DFT results

crystal & space group & case & functional & result \\
\hline
orthorhombic YInO$_{3}$ & - & ε$_{biax}$ = +1.5% in the (001) plane & r2SCAN meta-GGA & lowest optical-branch frequency at the BZ center (negative for an imaginary mode) 63.34 cm^-1 \\
BaMgZnGa$_{2}$ & I$\bar{4}$m2, #119 & uniaxial strain ε = +1% along [110] & DFT (PBEsol) & lowest optical-branch frequency at the BZ center (negative for an imaginary mode) 81.96 cm^-1 \\
HfCuIn & Immm, #71 & - & DFT (PBEsol) & lowest optical-branch frequency at the BZ center (negative for an imaginary mode) 17.40 cm^-1 \\
Ba2ZnCd & Fm-3m & - & r2SCAN meta-GGA & lowest optical-branch frequency at the BZ center (negative for an imaginary mode) 53.62 cm^-1 \\
In$_{6}$Al$_{2}$O & Fm$\bar{3}$m, #225 & at the lattice parameters of Sc$_{6}$Al$_{2}$O & SevenNet-0 (machine-learned potential) & lowest optical-branch frequency at the BZ center (negative for an imaginary mode) -27.98 cm^-1 \\
InSb-IV & Cmcm & -1.2% uniaxial strain along [100] & PET-OMat-S (machine-learned potential) & lowest optical-branch frequency at the BZ center (negative for an imaginary mode) 11.88 cm^-1 \\
Ca4H6BrCl & C2/m & -0.75% biaxial strain in the (010) plane & DFT (PBEsol) & lowest optical-branch frequency at the BZ center (negative for an imaginary mode) 99.61 cm^-1; one-third of the trace of the high-frequency dielectric tensor 5.105; n$_{avg}$ (long-wavelength limit, mean over directions) 2.259 \\
Co$_{2}$RhNi$_{3}$Mg$_{6}$ & Immm, #71 & ε$_{biax}$ = -2% in the (001) plane & PET-MAD-S 1.6 (machine-learned potential) & lowest optical-branch frequency at the BZ center (negative for an imaginary mode) 77.01 cm^-1 \\
InAl4P3As2 & Imm2 & - & DFT-LDA & lowest optical-branch frequency at the BZ center (negative for an imaginary mode) 66.87 cm^-1 \\
K2TlPO4 & I-42m & - & DFT (PBEsol) & lowest optical-branch frequency at the BZ center (negative for an imaginary mode) -69.73 cm^-1; one-third of the trace of the high-frequency dielectric tensor 3.358; n$_{avg}$ (long-wavelength limit, mean over directions) 1.833; linear birefringence (e-ray index minus o-ray index) 0.113 \\
LiHfRhSi & F$\bar{4}$3m, #216 & - & PET-MAD-S 1.6 (machine-learned potential) & lowest optical-branch frequency at the BZ center (negative for an imaginary mode) 181.3 cm^-1 \\
SrNi$_{3}$ & R$\bar{3}$m, #166 & - & DFT (PBEsol) & lowest optical-branch frequency at the BZ center (negative for an imaginary mode) 67.23 cm^-1 \\
LaPdP & P6$_{3}$/mmc, #194 & - & WC & lowest optical-branch frequency at the BZ center (negative for an imaginary mode) 57.01 cm^-1 \\
B$_{2}$NP & P3m1, #156 & ε$_{biax}$ = +1% in the (10$\bar{1}$0) plane & N12 & lowest optical-branch frequency at the BZ center (negative for an imaginary mode) 285.3 cm^-1 \\
Nb3Au2 & I4/mmm & -2.4% biaxial strain in the (001) plane & DFT (PBEsol) & lowest optical-branch frequency at the BZ center (negative for an imaginary mode) 97.39 cm^-1 \\
AgCd$_{2}$InS$_{4}$ & I$\bar{4}$2m, #121 & 3 GPa & PBE0 & lowest optical-branch frequency at the BZ center (negative for an imaginary mode) 40.99 cm^-1 \\